Simulation summary

Crystal & Symmetry & Theory & Result \\
\hline
Sc4Bi3Se & Cmmm & r²SCAN & shear elastic modulus 41 GPa; Young's modulus E 101 GPa \\
SrW4O12 & Im-3m & r²SCAN & K_0 247 GPa \\